Calculated properties

At the HISS level, the (100) facet of monoclinic Ti8Ir2Ga [No. 12] (11.3 Å thick layer) shows a work function of 3.79 eV.
According to PBEsol, the (100) facet of tetragonal UAsTe [No. 129] (8.1 Å thick layer) has a work function of 4.27 eV.
At the r2SCAN level, the (110) facet of tetragonal Ti3Ru [No. 123] (8.6 Å thick layer) shows a work function of 4.13 eV.
According to GAM, the (100) facet of tetragonal BaYBi [No. 139] (7.3 Å thick layer) has a work function of 2.80 eV.
According to PBEsol, the (0001) facet of rhombohedral Au2AgZn4 [No. 166] (20.7 Å thick layer) has a work function of 4.23 eV.
At the HSE12 level, the (11-20) facet of rhombohedral La2Y3 [No. 166] (5.4 Å thick layer) shows a work function of 2.81 eV.
At the r²SCAN+rVV10 level, the (010) facet of monoclinic CeRuSn [No. 12] (9.5 Å thick layer) shows a work function of 3.87 eV.
At the r²SCAN+D3(BJ) level, an atomically thin sheet of monoclinic Cu2TiTe3 [No. 11] (2L) shows a work function of 4.48 eV.